* α-cristobalite SiO2(101) with 4.9 single silanols per nm², N atom (in C9H17N2O3Ti; bonded to 2 C and Ti; one of 2 alike) of the adsorbed product of the step O-Ti(C5H5)(NMe2)2* + O3 → O-Ti(NMe2)2(C5H5O3)* (earlier: TiCp(NMe2)3 binds at O-H and loses NMe2 as HNMe2), coverage 0.61 per nm²: r2SCAN ΔSCF on r2SCAN+rVV10 geometries (remark: its lab check passed, but had no case like this; the product may have lower forms) N 1s binding energy (referenced to the vacuum level of the adsorbate-free surface, calibrated to one measured line) 403.75 eV